Computed values

compound	system	theory	remark	vertical level above valence band of monolayer MoS2 (charge -1 to 0) [eV]	relaxation energy after the vertical transition (charge -1 to 0) [eV]	mass-weighted displacement ΔQ between the charge states (0/-1) [amu^½ Å]
substitutional Mo on the Si site near the interface of amorphous SiO₂ on monolayer MoS₂	3.1 Å into the amorphous SiO2 from interface 2, at a site bonded to 4 O	HSE06+D3(BJ)	one site in one model; one charge is only metastable; includes a wider rearrangement of the stack; the defect moves or rebonds away from this site; not converged with the cell's size; this method missed its lab check; includes rebonding	0.60	2.29	9.2